- pristine (111) facet of Ir, ordered monolayer of the phosphonic acid C2H7O3P (R-PO(OH)2 → RPO3H* + ½ H2, R = ethyl), 5.24 molecules per nm², 1 per cell: rev-vdW-DF2 (remark: this kind of calculation missed its lab check; such changes were mostly too negative) WF shift vs. uncoated substrate -2.82 eV